Computed values

| Formula | Symmetry | Theory | Result |
|---|---|---|---|
| Ga2TeS2 | Cc | r2SCAN+rVV10 | hole mass (at 7° from [10−1]) 0.42 m_e; hole mass (at 21° from [101]) 2.0 m_e; hole mass (along b) 3.3 m_e |
| ordered Cs1.5Na0.5Re3C3N3S4 | Pmna | r2SCAN meta-GGA | hole mass (along b) 17 m_e; hole mass (along c) 33 m_e; hole mass (along a) 37 m_e |
| Pb2WF8 | P-1 | r2SCAN+U+rVV10 | hole mass (along [101]) 10 m_e |
| Sr6Co5O15 | C2 | r2SCAN+U | hole mass (at 2° from a) 20 m_e; hole mass (along b) 27 m_e; hole mass (at 2° from the normal to the ab plane) 48 m_e |
| CsCuMgF6 | Imma | r2SCAN meta-GGA | hole mass (along a) 5.0 m_e |
| BiGaTe | Cm | r2SCAN+rVV10 | hole mass (at 10° from a) 0.27 m_e; hole mass (at 10° from the normal to the ab plane) 0.62 m_e; hole mass (along b) 1.3 m_e |
| SO2F2 | P41212 | r2SCAN+rVV10 | hole mass (along c) 27 m_e |
| Tl4GeSe4 | C2/c | r2SCAN+rVV10 | hole mass (at 4° from c) 0.52 m_e; hole mass (along b) 0.75 m_e; hole mass (at 4° from the normal to the bc plane) 1.0 m_e |
| TmRuF7 | P2_1/m | r2SCAN meta-GGA | hole mass (along b) 3.6 m_e; hole mass (along a) 5.9 m_e |
| CsK2CdBr5 | I4/mcm | r2SCAN+rVV10 | hole mass (in the ab plane) 4.7 m_e; hole mass (along c) 2.6 m_e |
| AgRuF6 | R-3 | r2SCAN meta-GGA | hole mass (along c) 28 m_e |
| LiCa2PuTe4 | P2/m | r2SCAN+rVV10 | hole mass (along b) 0.29 m_e; hole mass (at 20° from c) 0.66 m_e; hole mass (at 20° from the normal to the bc plane) 1.3 m_e |
| BaMn(SO4)2 | P321 | r2SCAN+U | hole mass (in the ab plane) 16 m_e; hole mass (along c) 9.4 m_e |
| CsFeMo2O8 | P-3 | r2SCAN+U | hole mass (in the ab plane) 5.9 m_e |
| C14H12O2 | P-1 | r2SCAN+rVV10 | hole mass (at 21° from the normal to the bc plane) 4.1 m_e; hole mass (at 5° from [110]) 10 m_e; hole mass (normal to the ab plane) 45 m_e |
| BiGaO2S | P4mm | r2SCAN meta-GGA | hole mass (in the ab plane) 0.69 m_e; hole mass (along c) 2.4 m_e |